tetragonal ordered Nb0.8Ta0.2N [No. 139] / r²SCAN / density of states within about 0.2 eV of the Fermi energy 0.459 states/eV per atom
rhombohedral Ti4MoN5 [No. 166], -3% uniaxial strain along [0001] / PBE / density of states within about 0.2 eV of the Fermi energy 0.434 states/eV per atom
tetragonal TiRuPtAl [No. 99] / PBEsol / density of states within about 0.2 eV of the Fermi energy 0.517 states/eV per atom / mean carrier speed at the Fermi energy 3.354 10⁵ m/s / Drude ħω_p (rms average over x, y and z) 3.731 eV / in-plane Drude plasma frequency 4.479 eV / product of resistivity and electron mean free path, averaged over directions 16.03 10⁻¹⁶ Ω m² / basal-plane ρλ 11.37 10⁻¹⁶ Ω m²
WMoO6 [P4/mmm] / PBE / density of states within about 0.2 eV of the Fermi energy 0.069 states/eV per atom
trigonal VNbN [No. 156] / PBEsol / density of states within about 0.2 eV of the Fermi energy 0.474 states/eV per atom / mean carrier speed at the Fermi energy 4.595 10⁵ m/s
KCuH3 [Pm-3m], on the lattice of KCrH3 / PBEsol (remark: doubtful) / density of states within about 0.2 eV of the Fermi energy 0.156 states/eV per atom
cubic BaSrNiAsO6 [No. 216], +2% uniaxial strain along [001] / LDA (remark: doubtful) / density of states within about 0.2 eV of the Fermi energy 0.487 states/eV per atom
HfZrTi2Si4 [Pmmm] / WC / density of states within about 0.2 eV of the Fermi energy 0.553 states/eV per atom
tetragonal Nb3Mo3C4 [No. 99] / PBEsol / density of states within about 0.2 eV of the Fermi energy 0.471 states/eV per atom
hexagonal VMoN2 [No. 187], +1% biaxial strain in the (0001) plane / LDA / density of states within about 0.2 eV of the Fermi energy 0.536 states/eV per atom / energy relative to the unstrained structure 4.276 meV atom⁻¹ / direction-averaged in-plane stress σ_ip (positive for tension) 7.105 GPa
trigonal SbVS4 [No. 156] / PBE+D3(BJ) / density of states within about 0.2 eV of the Fermi energy 0.518 states/eV per atom / spin polarization near E_F 44.01 % / maximum local spin moment 1.159 Bohr magnetons
monoclinic Ni3Ag3In2 [No. 6] / AM05 / density of states within about 0.2 eV of the Fermi energy 0.526 states/eV per atom
WMo [R-3m] / LDA / density of states within about 0.2 eV of the Fermi energy 0.761 states/eV per atom / mean carrier speed at the Fermi energy 7.017 10⁵ m/s / relative energy E_rel vs. the CsCl-type polymorph 409.2 meV atom⁻¹
δ-tungsten mononitride / MS2 / density of states within about 0.2 eV of the Fermi energy 0.523 states/eV per atom / mean carrier speed at the Fermi energy 6.981 10⁵ m/s
trigonal ordered SnS1.5Te0.5 [No. 156], on the lattice of Mo2S3Te / LDA / density of states within about 0.2 eV of the Fermi energy 0.315 states/eV per atom
NiAs-type titanium monoantimonide / PBEsol / density of states within about 0.2 eV of the Fermi energy 0.905 states/eV per atom / mean carrier speed at the Fermi energy 2.514 10⁵ m/s
Cr3B4 [Immm], +4.5% biaxial strain in the (100) plane, other dimensions held / optB86b-vdW / density of states within about 0.2 eV of the Fermi energy 0.749 states/eV per atom / energy relative to the unstrained structure 70.44 meV atom⁻¹ / direction-averaged in-plane stress σ_ip (positive for tension) 28.74 GPa
Pt2ZnAg [P4/mmm], -3% biaxial strain in the (001) plane, other dimensions held / rSCAN / density of states within about 0.2 eV of the Fermi energy 0.440 states/eV per atom
rhombohedral Si5C3Ge2 [No. 160], at 5 GPa / PBEsol (remark: doubtful: the k-mesh, or the interpolation on it, may be too coarse) / density of states within about 0.2 eV of the Fermi energy 0.202 states/eV per atom
tetragonal TaNbCN [No. 123], +2.4% biaxial strain in the (100) plane / PBEsol / density of states within about 0.2 eV of the Fermi energy 0.395 states/eV per atom / mean carrier speed at the Fermi energy 8.416 10⁵ m/s / energy relative to the unstrained structure 23.12 meV atom⁻¹ / direction-averaged in-plane stress σ_ip (positive for tension) 14.23 GPa
tetragonal Ba2SnPbO6 [No. 123], at 12 GPa / LDA / density of states within about 0.2 eV of the Fermi energy 0.013 states/eV per atom
trigonal Ti4V2CN [No. 164] / LDA / density of states within about 0.2 eV of the Fermi energy 1.115 states/eV per atom
NiAs-type MoN [P63/mmc] / PBE / density of states within about 0.2 eV of the Fermi energy 0.465 states/eV per atom
trigonal Fe2Co7Ni [No. 156] / PBE / density of states within about 0.2 eV of the Fermi energy 1.012 states/eV per atom / spin polarization near E_F -62.15 % / maximum local spin moment 2.399 Bohr magnetons